Aurivillius-phase Bi₂W₂O₉(010) (space group Pbcn) (terminated by 2 O, with 4 O beneath) was studied in r2SCAN meta-GGA, where its surface energy equals 0.82 J/m².

The (110) surface of ThO2 (space group Fm-3m) (ending in half a plane of ThO2 over ThO2) was studied in r2SCAN meta-GGA, where its surface energy equals 1.24 J/m².

Within r2SCAN meta-GGA, C49 zirconium disilicide(001) (terminated by half a plane of ZrSi₂, with ZrSi₂ beneath) is found to have a surface energy of 1.58 J/m².

Within r2SCAN+U, CaNiSi₂O₆ clinopyroxene(110) (O-terminated, with Ni beneath) is found to have a surface energy of 1.07 J/m².